r2SCAN ΔSCF predicts that a P-on-In antisite defect in InP (charge 0, atom: P with 3 P at 2.24 Å, part of the defect) (remark: such values missed their lab check, which had only other elements; one k-point can split like atoms by about 0.3 eV) has a P 2p core-level shift relative to the perfect crystal of 1.70 eV, an initial-state component of the phosphorus 2p XPS chemical shift, referenced to the defect-free host of 1.54 eV and a core-hole screening component of the phosphorus 2p XPS chemical shift vs. the defect-free crystal of 0.16 eV.